DFT results

Calculations on LaGe2TaO8 (I-4) with r2SCAN+D3(BJ)-ATM yield an electron band mass of 1.40 m0.